DFT results

## Cl2IK in No. 15, neutral Cl vacancy defect, 32-atom simulation cell
DFT-PBEsol results
largest shift of a host atom: 0.601 Å

## Zr-Sc-Ir-In compound ZrScIr3In2 in No. 6
DFT-r2SCAN results
density of states within about 0.4 eV of the Fermi level: 0.559 states/eV per atom
energy of mixing from Sc2Ir3In2 and Zr2Ir3In2 in the R3m structure: 3.421 meV/atom

## Zr2Ta2MoC5 in C2/m
DFT-r2SCAN results
lattice constant a: 5.553 Å
lattice constant b: 3.206 Å
lattice constant c: 13.18 Å

## barium platinum arsenide (Ba2PtAs2) in No. 12, (010) slab, slab thickness = 4.3 Å
DFT-HSE06 results
electron affinity: 1.98 eV

## MoW5Ir4Ni2 in Cm
DFT-HSE06 results
density of states within about 0.4 eV of the Fermi level: 0.574 states/eV per atom

## Pt-Pd-Zn compound Pt3Pd2Zn4 in No. 164
DFT-PBEsol results
remark: without LO-TO splitting
highest zone-center phonon: 223 cm⁻¹

## titanium niobium tungsten nitride (TiNbWN3) in No. 156
GAM results
density of states within about 0.4 eV of the Fermi level: 0.286 states/eV per atom

## TiB in Pnma, Ga substituting for B, 25% Ga
DFT-PBEsol results
density of states within about 0.4 eV of the Fermi level: 0.591 states/eV per atom

## Bi4O3S3 in No. 9
BLYP+D3(BJ) results
hole mass (harmonic mean over directions): 0.982 m_e

## HfPt2S3Se3, N replacing S (site 2 of 3) in a sheet, substituted fraction x = 1/9
DFT-r2SCAN results
net spin moment of the cell: 1 μB

## Co-Ni-Zn compound CoNi2Zn in No. 139, (100) slab, slab thickness = 3.5 Å
r²SCAN+rVV10 results
surface energy: 2.29 J/m²

## barium tantalum rhodium oxide (BaTaRhO6) in No. 149
DFT-r2SCAN results
largest spin moment on one atom: 1.002 μB

## Ta-Pt-Pd compound Ta2PtPd4 in No. 12, (100) slab, slab thickness = 8.9 Å
r²SCAN+SOC results
computed band gap: 0.00 eV

## MgCN2 in Pnma, O substituting for N (site 2 of 2), 1 in 16
DFT-r2SCAN results
net spin moment of the cell: 1 μB
largest spin moment on one atom: 0.215 μB

## As2SeSiY4 in No. 119, S replacing As (site 2 of 2), substituted fraction x = 1/8
DFT-HSE06 results
density of states within about 0.4 eV of the Fermi level: 0.141 states/eV per atom

## LaPdGa2Al4 in P4/mmm, Au substituting for Pd, 1 in 4
TPSS results
remark: doubtful: it includes the strain energy of another functional's geometry
substitution energy: 0.96 eV